## Mo(110) with 3.6×10¹⁴ cm⁻² Cl adsorbed on the terrace, etch step *MoO2 + *Cl → MoO2Cl(g) (the Mo is an adatom, and takes Cl from the terrace), 1.12 nm² surface cell
r2SCAN+rVV10 results
remark: not checked against measurements
surface reaction energy before product desorption: 0.44 eV
reaction energy to the most stable adsorbed product state found: 0.17 eV

## bare Ru(0001), reaction [C6H17N2Si]* + Ru(PhEt)(Et-chd) → [C6H17N2Si]Ru(PhEt)* + Et-chd (Ru(PhEt)(Et-chd) = (1-ethyl-1,4-cyclohexadiene)(ethylbenzene)ruthenium) at a full inhibitor layer of bis(dimethylamino)dimethylsilane (bound by SiMe2(NMe2)2 → SiC6H17N2* + ½ H2; 1.9 per nm²), 1.57 nm² cell, gas at 10 Pa
transition-state theory on optB88-vdW//r2SCAN+rVV10 results
remark: not checked against measurements; from a constrained structure, not a true saddle; the separated products may be too high; with estimated vibrations
log10 of the net rate per site in s⁻¹ at 150 °C, for this reaction in the absence of competing ones: -22.6
log10 of the net rate per site in s⁻¹ at 250 °C, for this reaction in the absence of competing ones: -18.4
log10 of the net rate per site in s⁻¹ at 350 °C, for this reaction in the absence of competing ones: -15.4

## pair of neutral F and Kr atoms in vacuum, b = 0 trajectory on the lowest electronic state found, as a function of relative translational energy
scalar-relativistic r2SCAN results
remark: not checked against measurements
minimum approach distance at an energy of 1 eV: 1.800 Å
minimum approach distance at an energy of 3 eV: 1.609 Å
minimum approach distance at an energy of 10 eV: 1.346 Å
minimum approach distance at an energy of 30 eV: 1.101 Å
minimum approach distance at an energy of 100 eV: 0.861 Å
minimum approach distance at an energy of 300 eV: 0.654 Å

## cubic ruthenium monoaluminide (Pm-3m, cubic), vacancy-mediated Cu diffusion, substituting for Ru, as a complex with a vacant Ru site
r2SCAN results
net atomic charge of Cu from Bader analysis, lowest-energy state: -0.74 e
μ(Cu) in the lowest-energy state: 0.0 μ_B
defect relaxation volume in the ground state: -2.0 Å³
closest Cu-Al contact in the lowest-energy structure: 2.61 Å
closest Cu-Ru contact in the lowest-energy structure: 2.89 Å

## H_i in a-In-Ga-Zn-O (In:Ga:Zn = 1:4:1), N = 174 atoms, sample 6, E_F − E_CBM = 0, with respect to ½H2
DD-PBE0 results
remark: a learned potential made the glass; the activation energy is too high, to judge by measurements
formation plus migration energy for long-range diffusion, from the lowest-energy site, charge state +1: 1.32 eV

## gaseous Sn(MeCp)2
PBE0-D3(BJ) results
dipole moment of the molecule, μ: 0.25 D
highest occupied molecular orbital (HOMO) energy: -5.98 eV
theoretical HOMO–LUMO gap: 5.21 eV
zero point energy: 580.7 kJ/mol
absolute entropy at 298 K (standard state): 489 J/(mol K)
wavenumber of the strongest IR-active mode in the harmonic approximation: 778 cm⁻¹

## Q³ α-cristobalite SiO2(101) surface (4.9 SiOH nm⁻²), band of the O-H stretch of hydrogen-bonded OH bonded to Si (2 modes per cell) at the reacting site before the step Hf-O-H* + HfCl4 → Hf-O-HfCl3* + HCl (earlier: HfCl4 binds at O-H and loses Cl as HCl, then H2O replaces the grafted group's Cl with OH, releasing HCl (three times)), cell area 1.6 nm²
PBEsol results
remark: not checked against measurements; rough, from few k-points
IR band intensity per simulation cell (sum over both field directions parallel to the surface): 3500 km/mol

## gas-phase reaction MoOF4 + Si(NH2)4 → MoO(NHSi(NH2)3)F3 + HF, second reactant: a molecular model of an amino group; surface modeled: silicon nitride
r2SCAN-D4//ωB97X-D3(BJ) results
remark: not checked against measurements; part of the path wasn't followed, so the barrier may be higher
activation enthalpy at 298 K relative to the separated reactants on the singlet surface: 15.1 kJ/mol